DFT results

We ran anisotropic Eliashberg theory in r2SCAN on V4Mo2C5 (space group C2/m) (spin-orbit: if heavy) and found that its r2SCAN superconducting critical temperature from the anisotropic Eliashberg equations with any spin–orbit coupling (SOC) correction applied is 2.3 K. We ran r2SCAN meta-GGA on a (11-20)-oriented titanium digermanide surface (space group P6222) and found that its surface energy is 1.43 J m⁻². When lead pyrotantalate (space group Cmc21) is calculated with r2SCAN meta-GGA (remark: with spin-orbit coupling), the decomposition energy ΔEd (compound minus competing phases) is 42 meV atom⁻¹. We ran r2SCAN+U on Cu2MgPtO4 (space group P2/m) and found that its modulus of rigidity is 47 GPa and its modulus of elasticity is 128 GPa.